Simulation summary

Task: estimate the r²SCAN+rVV10//rev-vdW-DF2 result for the loss of one H atom from adsorbed CH<sub>3</sub>CNCH<sub>2</sub> to the Al/Rh-terminated RhAl(110) surface, leaving CH<sub>2</sub>CNCH<sub>2</sub>* and H* (remark: not checked against measurements).
Answer: ΔE<sub>r</sub> (each adsorbed species calculated separately) -0.30 eV

Task: estimate the r²SCAN+rVV10//rev-vdW-DF2 result for the CH3CCN(CH3)CH3* fragmentation step giving N(CH3)2* + CH3CC* on a NiAl(110) slab with an Al/Ni mixed termination (remark: not checked against measurements).
Answer: ΔE<sub>r</sub> (each adsorbed species calculated separately) 0.06 eV

Q: What does rev-vdW-DF2 give for RuO(Me-amd)* → RuO* + Me-amd* over Ru(10-11) (Me-amd: N,N'-dimethylacetamidinate) (remark: this method puts whole depositions too far uphill)?
A: The ΔE<sub>r</sub> (each adsorbed species calculated separately) is -0.02 eV.

Q: What does rev-vdW-DF2 give for Cp ligand loss from Al(CH<sub>3</sub>CH(CH<sub>2</sub>)CH<sub>3</sub>)2(Cp)* to give Al(CH<sub>3</sub>CH(CH<sub>2</sub>)CH<sub>3</sub>)2* and adsorbed Cp on the Al/Sc-terminated (111) surface of Al<sub>3</sub>Sc (remark: this method puts whole depositions too far uphill)?
A: The ΔE<sub>r</sub> (each adsorbed species calculated separately) is -1.20 eV.

Task: estimate the optB88-vdW//rev-vdW-DF2 result for the reaction 2 NH* → NH2* + N* on N-terminated ε-TaN(10-11) (remark: not checked against measurements).
Answer: ΔE<sub>r</sub> (each adsorbed species calculated separately) 0.58 eV

Q: What does r²SCAN+rVV10//rev-vdW-DF2 give for the CH<sub>3</sub>C(O)NCH + O → CH<sub>3</sub>C(O)NC + OH reaction with all species adsorbed on Ir(111) (remark: not checked against measurements)?
A: The ΔE<sub>r</sub> (each adsorbed species calculated separately) is 0.03 eV.

Q: What does optB88-vdW//rev-vdW-DF2 give for Mo(NH<sub>3</sub>)F<sub>2</sub>* dissociation to Mo(NH<sub>2</sub>)F<sub>2</sub>* and H* on the Mo/N termination of β-Mo<sub>2</sub>N(001) (remark: this method puts whole depositions too far uphill)?
A: The ΔE<sub>r</sub> (each adsorbed species calculated separately) is -0.45 eV.

Task: estimate the optB88-vdW//rev-vdW-DF2 result for the reaction CHNH* → HCN* + H* on Si-terminated C54-TiSi2(111) (remark: not checked against measurements).
Answer: ΔE<sub>r</sub> (each adsorbed species calculated separately) 0.20 eV

Q: What does r²SCAN+rVV10 give for the reaction Ge2H5* → GeH2* + GeH3* (decomposition of an adsorbed fragment; the group's GeH3 moves to a surface Si atom that is bonded to its site, and its Ge atom bonds to a surface Si atom that is bonded to its site) at neighbouring atoms of two dimers in one row (Si-Ge2H5 and Si-H) on Si(001)-(2×1), bare except at the reaction site (slab model with a 2.36 nm² lateral cell) (remark: not checked against measurements; a state with two lone dangling bonds may have a lower, spin-polarized form)?
A: The energy change of the reaction is -0.17 eV.

Q: What does RPBE//r²SCAN+rVV10 give for the reaction O-H* + O-Hf(NEt2)3* → (O)2Hf(NEt2)2* + HNEt2 (later ligand exchange; following O-H* + Hf(NEt2)4 → O-Hf(NEt2)3* + HNEt2; the grafted Hf is bonded to two O of the surface) on hydroxylated (-111) surface of monoclinic HfO<sub>2</sub>, bearing 2.3 terminal and 2.3 bridging OH groups per square nanometre (slab model with a 1.31 nm² lateral cell) (remark: not checked against measurements)?
A: The ΔE<sub>rxn</sub> (separated products) is -0.57 eV, the reaction energy to separated products at the most favorable site found is -1.48 eV, the ΔE<sub>r</sub> to the adsorbed product state, prior to desorption is -0.17 eV and the desorption energy of the gas-phase product is -0.40 eV.

Q: What does r²SCAN+rVV10 give for the reaction Ga (adatom) + Ge (top layer) → Ga (top layer) + Ge (adatom) (an adatom's exchange into the top layer) on clean Ge(001)-(2×1) surface (slab model with a 2.56 nm² lateral cell) (remark: not checked against measurements)?
A: The energy change of the reaction is 0.36 eV.

Q: What does HSE06-D3(BJ)//r²SCAN+rVV10 with a CCSD(T) cluster correction give for the reaction N-SiH2I* + H → N-SiHI* + H2 (hydrogen abstraction by a radical; following N-H* + SiH2I2 → N-SiH2I* + HI; the grafted Si is bonded to one NH of the surface) on β-Si3N4(0001) with 6.0 NH2 and 6.0 NH per nm² (1.50 nm² cell) (remark: not checked against measurements)?
A: The reaction energy from separated reactants to separated products is -0.65 eV, the energy change on going from infinitely separated reactants to surface-bound products, before any desorb is -0.73 eV and the E<sub>des</sub> of the gas-phase product is 0.07 eV.

Q: What does optB88-vdW//rev-vdW-DF2 give for the reaction Ru(acac)2(CO)2* + H* → Ru(acac)(CO)2* + Hacac* on Al-terminated RuAl(100) (Hacac: acetylacetone (enol), acac: acetylacetonate) (remark: this method puts whole depositions too far uphill)?
A: The ΔE<sub>r</sub> (each adsorbed species calculated separately) is -1.91 eV.

Q: What does HSE06-D3(BJ)//r²SCAN+rVV10 give for the reaction O-H* + SiMe3(NMe2) → O-SiMe3* + HNMe2 (SiMe3(NMe2) = (dimethylamino)trimethylsilane) on amorphous WO<sub>3</sub> with an OH density of 4.1 nm⁻², as a model of native W oxide (1.46 nm² of surface per supercell) (remark: not checked against measurements; one patch of a glass that a learned potential made)?
A: The reaction energy before product desorption, relative to the separated reactants is -0.89 eV, the reaction energy from the separated reactants to the separated products is -0.87 eV and the E<sub>des</sub> of the gaseous product is 0.02 eV.

Task: estimate the RPBE//rev-vdW-DF2 result for the reaction CHNH* → CH* + NH* on Si-terminated tetragonal MoSi2(112) (remark: not checked against measurements; the surface itself rearranges).
Answer: ΔE<sub>r</sub> (each adsorbed species calculated separately) -1.15 eV

Task: estimate the r²SCAN+rVV10//rev-vdW-DF2 result for the TaI5 + AlCl3 → AlCl3I + TaI4 reaction with all species adsorbed on Al-terminated Al3Ta(110) (remark: this method puts whole depositions too far uphill).
Answer: ΔE<sub>r</sub> (each adsorbed species calculated separately) -0.17 eV